DFT results

* otherwise H-covered Si(001)-2×1, gain peak (mostly the Ge-H stretch of GeH bonded to Ge and two Si) in the infrared difference spectrum (after less before, reacting groups only, field normal to the surface, 20 cm-1 line width) of the step SiH4(g) → SiH3* + H* (at the two atoms of one dimer (bare Ge and bare Ge)), 2.4 nm² cell: r²SCAN+rVV10 (remark: not checked against measurements; this method's intensities are noisy on Si and Ge, and weak ones by twofold or more; the product may have lower forms) infrared intensity gained (per cell, as that of one line of the same height) 23 km/mol
* hydroxylated (101) face of α-cristobalite SiO2 with 4.9 OH nm⁻² present as single silanols, gain peak (mostly the O-H stretch of OH bonded to Si) in the infrared difference spectrum (after less before, reacting groups only, field normal to the surface, 20 cm-1 line width) of the step O-HfCl3* + N2H4 → O-HfCl2(NHNH2)* + HCl (earlier: HfCl4 binds at O-H and loses Cl as HCl), 1.6 nm² cell: r²SCAN+rVV10 (remark: not checked against measurements; the product may have lower forms) infrared intensity gained (per cell, as that of one line of the same height) 6.7 km/mol